Calculated properties

Within BEEF-vdW, monoclinic Al₈Cu₂Pt₂CaSr₃ in Cm is found to have a near-Fermi-level density of states (DOS, window half-width ≈ 0.4 eV) of 0.430 states/eV per atom.
a tetragonal Pd₄P(001) slab in I4₁/a (5.6 Å thick) was studied in hybrid DFT (HSE06) (remark: doubtful: it includes the strain energy of another functional's geometry), where its surface energy γ equals 1.40 J/m2.
A neutral Ir-on-Sc antisite (Ir(Sc)) in tetragonal Ir₉ZrSc₂ in P4/mmm (24-atom supercell) was studied in DFT (r2SCAN), where its near-Fermi-level density of states (DOS, window half-width ≈ 0.4 eV) equals 0.714 states/eV per atom.
Within SCAN, a rhombohedral Sn₂Ge₃Se₂Te₃(112̄0) slab in R3m (8.3 Å thick) is found to have an ionization potential (IP) of 4.86 eV.
B replacing Si (B(Si)) (site 2 of 8) in monoclinic SnGe₂Si₄ in C2 (1/16 substitution) was studied in DFT-PBEsol, where its theoretical energy gap between occupied and unoccupied states equals 0.000 eV.
Within MS-PBEl, Li2TlAsSe2S2 in Fmm2 (remark: doubtful: it relaxed to a cell whose proportions differ from the given one's by over 8%) is found to have an effective mass of electrons of 1.01 m_0.
The (100) surface of PdTe5 in P2/m (20.3 Å film) was studied in r2SCAN-L, where its near-Fermi-level density of states (DOS, window half-width ≈ 0.2 eV) equals 0.502 states/eV per atom.
a cubic AlGaCo₂(110) slab in Fm3̄m (8.0 Å thick) was studied in DFT (r2SCAN) (remark: doubtful: the cells may be in different spin or electronic states, so their differences needn't come from the stated change), where its work function equals 4.93 eV.
an orthorhombic CuNaF₃(100) slab in Pnma (8.3 Å thick) was studied in hybrid DFT (HSE06), where its mean nearest-neighbour distance equals 1.959 Å, its slab thickness between the outermost nuclei equals 7.630 Å and its separation of the closest pair of atoms equals 1.838 Å.
rhombohedral CaSrSSe in R3m was studied in hybrid DFT (HSE06), where its theoretical largest eigenvalue gap in the neighborhood of the Fermi level equals 3.128 eV and its theoretical energy gap between occupied and unoccupied states equals 3.128 eV.
Within SG4, a tetragonal Tl₂PdBr₂Cl₄(100) slab in I4/mmm (10.4 Å thick) (remark: doubtful: it includes the strain energy of another functional's geometry) is found to have a surface energy γ of 0.05 J/m2.
hexagonal AlHf₄C₂Se in P6̄m2 was studied in DFT-PBEsol, where its lowest zone-center optical phonon frequency (negative if imaginary) equals 65.09 cm⁻¹.
Within PET-OMat-S (machine-learned potential), monoclinic Bi₂SrBaO₆ in Cm (remark: doubtful: the cell and its end members may not have kept one structure) is found to have an energy relative to the composition-weighted average of BaBiO₃ and SrBiO₃ in their C2/m forms of 5.190 meV atom⁻¹.
FeCoSb4 in P2/m was studied in DFT-PBEsol, where its near-Fermi-level density of states (DOS, window half-width ≈ 0.4 eV) equals 0.592 states/eV per atom, its near-E_F spin polarization equals -6.33 % and its largest single-site spin moment (m_max) equals 0.567 μ_B.
Within PBEsol+DMFT, a thin (101̄0)-oriented layer of AlCo₃Sc₂ (approximately 9 Å thick, indexed in the ordered unit cell, with Fe on the outermost Co sites) is found to have a theoretical E_g of 0.00 eV.
Within MS1, H substituting for O in Si2N2O in Cmc21 (1 in 12) is found to have a total magnetic moment per cell of 1 μ_B and a largest single-site spin moment (m_max) of 0.195 μ_B.
Within DFT (r2SCAN), a neutral O-site vacancy (V(O)) in trigonal ZrSrTeO₆ in P312 (27-atom supercell) is found to have an average outward movement of the atoms coordinating the defect site of 0.076 Å and a displacement d_max of the most displaced host atom of 0.365 Å.
hexagonal AlCo₄La in P6̄m2 was studied in DFT-PBEsol, where its near-Fermi-level density of states (DOS, window half-width ≈ 0.4 eV) equals 1.179 states/eV per atom, its near-E_F spin polarization equals -54.46 % and its largest single-site spin moment (m_max) equals 1.418 μ_B.
Within PET-OMat-S (machine-learned potential), the (100) surface of GeSiC in I-4m2 (5.0 Å film) is found to have a surface energy γ of 1.40 J/m2.
Within hybrid DFT (HSE06), Te substituting for Sb in Ge2SbS3 in P-1 (1 in 6) is found to have a near-Fermi-level density of states (DOS, window half-width ≈ 0.4 eV) of 0.150 states/eV per atom.
monoclinic La₅As₄Sb in C2/m was studied in DFT-PBEsol, where its near-Fermi-level density of states (DOS, window half-width ≈ 0.4 eV) equals 0.214 states/eV per atom.
Within r2SCAN+D3(BJ), monoclinic PdPtS₄ in C2/m is found to have a ρ of 6.567 g/cm3, a mean nearest-neighbour distance of 2.385 Å and a mean nearest-neighbour (NN) distance of palladium for a coordination number of 6 of 2.393 Å.
Within DFT-PBEsol, Rh2Pt in I4/mmm is found to have a near-Fermi-level density of states (DOS, window half-width ≈ 0.2 eV) of 1.517 states/eV per atom and a Fermi-surface average of v_F of 4.410 10⁵ m/s.
An isolated sheet of rhombohedral MgPSe₃ in R3̄ (number of layers: 3) was studied in MVS, where its effective mass of electrons equals 0.43 m_0.
a tetragonal CoRh₄V₄(001) slab in I4/mmm (3.6 Å thick) was studied in r2SCAN+rVV10, where its near-Fermi-level density of states (DOS, window half-width ≈ 0.2 eV) equals 1.442 states/eV per atom.
A neutral Na-site vacancy (V(Na)) in monoclinic NaAsS₂ in Cc (32-atom supercell) was studied in DFT (r2SCAN), where its total magnetic moment per cell equals 0.999 μ_B and its largest single-site spin moment (m_max) equals 0.130 μ_B.
Within PET-MAD-S 1.6 (machine-learned potential), antiperovskite Sr₃NSb in Pm3̄m is found to have a G_VRH of 38.14 GPa, a modulus of elasticity (Hill average) of 91.52 GPa, an elastic constant C11 of 104.8 GPa, an elastic constant C12 of 23.78 GPa, an elastic constant C44 of 36.62 GPa and a ν_H of 0.200.
Within DFT-PBEsol, Pb replacing Ga (Pb(Ga)) in cubic SnGaCo in F4̄3m (1/8 substitution) is found to have a substitutional energy of 1.23 eV.
The (010) surface of Ag2TlAsS4 in I222 (13.6 Å film) was studied in hybrid DFT (HSE06), where its electron affinity equals 3.80 eV.
Within PBEsol+SOC, a thin (101)-oriented layer of MoSi₂ (roughly 12 Å in thickness, outermost Si sites occupied by As) is found to have a theoretical E_g of 0.00 eV.
Within HSE12s, tetragonal IrRuBaGe₂ in I4̄m2 is found to have a near-Fermi-level density of states (DOS, window half-width ≈ 0.4 eV) of 0.323 states/eV per atom.
Within DFT-PBEsol, rhombohedral Ga₆PtHf in R3̄m is found to have an elastic constant C33 of 108.0 GPa, an elastic constant C44 of 30.41 GPa and a ν_H of 0.299.